| compound | symmetry | system | theory | remark | result |
|---|---|---|---|---|---|
| PbCdSe2 | P3m1 | neutral Cd-on-Pb antisite (site 2 of 2), 32-atom cell | rev-vdW-DF2 | - | calculated widest gap near the Fermi level 0.799 eV; calculated gap between filled and empty levels 0.799 eV |
| Si₂N₂O(110) | Cmc2₁ | 9.4 Å thick film | PBEsol | - | mean distance to the nearest neighbour 1.656 Å; distance between the film's outermost nuclei 7.836 Å; shortest distance between two atoms 1.608 Å |
| Mo2SeTe3 | Pm | - | PBE+D3(BJ) | - | formation energy -0.32 eV per atom |
| chalcopyrite LiInTe₂ | - | neutral vacancy on the Li sublattice, 32-site supercell | vdW-DF-C09 | doubtful: the moment doesn't fit the electron count, so bands are partly filled on this k-mesh | net spin moment of the cell 0.788 μB; largest spin moment on one atom 0.133 μB |
| GeSiO₄(001) | P2₁/c | 4.7 Å thick film | vdW-DF-cx | - | ionization potential 8.09 eV |
| GaAlN₂(112̄0) | P3m1 | 6.3 Å thick film | PBE | doubtful: it includes the strain energy of another functional's geometry | surface energy 2.00 J/m² |
| InAl₂Ga₃N₆ | Cm | - | PBE+D3(BJ) | - | volume 11.9 Å³ per atom |
| SnGe₃ | P6₃mc | - | revPBE | - | density of states within about 0.4 eV of the Fermi level 0.073 states/eV per atom |
| LaRh₂As₂(100) | P4/nmm | 6.5 Å thick film | r2SCAN | - | work function 3.94 eV |
| Ti₂CN | R3̄m | O replacing C, 14.3% O substitution | r2SCAN | - | density of states within about 0.4 eV of the Fermi level 0.319 states/eV per atom |
| Ba₃Zr₂TiO₉ | P3̄m1 | - | MACE-MPA-0+D3(BJ) (machine-learned potential) | - | volume 14.4 Å³ per atom |
| Al₆AsP₂Sb₃ | P31m | - | PW91 | doubtful: it includes the strain energy of another functional's geometry | energy of mixing from Al2AsSb and Al2PSb in the P3m1 structure -1.159 meV/atom |
| θ-TaN | - | neutral vacancy on the N sublattice, 36-site supercell | BLYP | doubtful | density of states within about 0.4 eV of the Fermi level 0.165 states/eV per atom |
| Pt(110) | Fm3̄m | 5.6 Å thick film | PBE | - | density of states within about 0.2 eV of the Fermi level 1.978 states/eV per atom |
| Sc2Ge2Te5 | P-3m1 | I substituting for Te (next to 6 Ge), 1 in 20 | rev-vdW-DF2 | - | lattice constant a 4.173 Å; mean distance from the doped site to its 6 nearest neighbours 3.109 Å; change in volume per atom 0.746 % |
| SnSe2 | - | sheet | revTPSS | - | ionization potential 6.16 eV |
| BaPbTi₂O₆ | I4mm | N replacing O (next to 2 Ti), 1 in every 24 substituted | HSE06 | doubtful | calculated widest gap near the Fermi level 1.773 eV |
| Al₂SeS | P6₃mc | 2D sheet, 2 ML | HSE06@PBE | doubtful | ionization potential 6.35 eV |
| monoclinic ZrO₂(001) | P2₁/c | 5.2 Å thick film | LDA | - | ionization potential 7.45 eV |
| MnFeNi | I4mm | - | PBEsol | doubtful | formation energy 0.01 eV per atom |
| Mo₃Se₂S₄ | P1 | - | PET-MAD-S 1.6+D3(BJ) (machine-learned potential) | - | shear modulus (Hill average) 34.09 GPa; Young's modulus (Hill average) 81.93 GPa; highest zone-centre vibration of the computed cell 419.5 cm⁻¹; energy of mixing from MoSe2 and MoS2 in the R3m structure -0.160 meV/atom |
| Sc₄InN₅ | C2/m | - | PBEsol | - | lattice constant a 10.54 Å; lattice constant b 3.194 Å; lattice constant c 7.790 Å; density 5.299 g/cm³; mean distance to the nearest neighbour 2.208 Å; β of the conventional cell 119.3 ° |
| Si₅C₂Ge₃ | C2 | Bi replacing Ge (site 1 of 2), 1 in every 9 substituted | PBE | - | calculated widest gap near the Fermi level 0.376 eV; calculated gap between filled and empty levels 0.000 eV |
| Y2TaNbO8 | P2 | - | r2SCAN | - | hole mass (harmonic mean over directions) 1.822 m_e |